Calculated properties

When gaseous Y(OH)3 (name: trihydroxoyttrium) is calculated with PBE0-D3(BJ)//ωB97X-D3(BJ) (remark: not checked against measurements), the vertical ionization energy is 9.93 eV and the adiabatic ionization energy is 9.45 eV.

We ran B2GP-PLYP-D3(BJ)//ωB97X-D3(BJ) on gaseous TiCl3(NHMe) (name: trichloro(methylamido)titanium) (remark: not checked against measurements) and found that its vertical ionization energy is 9.86 eV, its vertical electron affinity is 1.39 eV, its adiabatic electron affinity is 1.93 eV and its anion vertical detachment energy is 2.28 eV.

We ran ωB97M-V//ωB97X-D3(BJ) on gaseous YH(OMe)2 (name: hydridodimethoxoyttrium) (remark: not checked against measurements) and found that its vertical ionization energy is 9.04 eV, its adiabatic ionization energy (the cation is rearranged) is 7.41 eV, its vertical electron affinity is 0.15 eV, its adiabatic electron affinity is 0.41 eV and its anion vertical detachment energy is 0.57 eV.

We ran PBE0-D3(BJ)//ωB97X-D3(BJ) on gaseous ZnCl2(thf) (name: dichloro(tetrahydrofuran)zinc) (remark: not checked against measurements) and found that its vertical ionization energy is 10.18 eV, its adiabatic ionization energy is 9.62 eV, its adiabatic electron affinity is 0.60 eV and its anion vertical detachment energy is 2.00 eV.